Simulation summary

Within r2SCAN, intermetallic Fe$_{2}$Ni$_{8}$Rh (C2/m, #12) is found to have a nearest-neighbour Fe–Ni distance of 2.44 Å, a first-neighbor distance r(Ni–Ni) of 2.46 Å and a nearest-neighbour Fe–Rh distance of 2.53 Å. Within r²SCAN shifted to the HSE06 gap, Ba$_{2}$InNbO$_{6}$ (barium indium niobate) (Fm$\bar{3}$m, #225) is found to have a refractive index in the long-wavelength limit of 2.07, a high-frequency dielectric constant of 4.28, a refractive index at 589 nm of 2.11, an Abbe number of 33, an E$_{onset}$ (direct absorption, α = 1/μm) of 5.26 eV and a theoretical onset–gap separation (E$_{onset}$ − E$_{gap}$) of 0.14 eV. Within r²SCAN+rVV10, Ba$_{3}$GaS$_{4}$Br (Pnma, #62) is found to have an abs(C$_{Q}$) for Br of 32.9 MHz and a position of the highest-frequency peak in the bromine NQR spectrum of 18.4 MHz. AuIr(SO$_{4}$)$_{2}$ (C2/m, #12) was studied in r2SCAN, where its m$_{e}$* along [101] equals 0.60 mₑ and its m$_{e}$* along b equals 0.62 mₑ. Within r²SCAN+rVV10, C$_{7}$H$_{12}$ClNO$_{6}$ (P$\bar{1}$, #2) is found to have a formation enthalpy of -0.68 eV per atom. Within r2SCAN, barium tungsten nitride (BaWN$_{3}$) (P1, #1) is found to have a Ba 5p electron count per atom (filled states) of 5.9, a Ba 5p-band center vs. VBM (occupied states) of -12.08 eV, a W 5d electron count per atom (filled states) of 3.6, a W 5d-band center vs. VBM (occupied states) of -4.13 eV, a N 2p electron count per atom (filled states) of 4.0 and a N 2p-band center vs. VBM (occupied states) of -3.26 eV. lithium gallium iodide (LiGa$_{3}$I$_{4}$) (I4/mmm, #139) was studied in r²SCAN+rVV10, where its nearest-neighbour Li–I distance equals 2.97 Å and its nearest-neighbour Ga–I distance equals 3.18 Å. Ni2PdTe6 (P-31m) was studied in r²SCAN+rVV10, where its D(E$_{F}$) with spin-orbit interaction equals 0.46 per eV per atom.